First-principles data

Ga4PN2Sb in I-42m by PBE+D3(BJ) -> mean atomic volume 17.4 A^3/atom